Simulation summary

formula	symmetry	system	functional	calculated E_gap [eV]
WC-type SeZr	-	-	r2SCAN+rVV10	0.00
AlGaN₂	R3m, #160	2 GPa	GW (G0W0@r2SCAN)	4.44